rock-salt InAs (Fm-3m), Li substituting for In, 1 in 16 by rMS-RPBEl (remark: doubtful: it includes the strain energy of another functional's geometry) => substitution energy E$_{sub}$ -0.18 eV
CaPt$_{3}$B (P-6m2), point defect N$_{B}$, sublattice concentration 1/6 by PET-OMAD-S (machine-learned potential) => substitution energy E$_{sub}$ 3.98 eV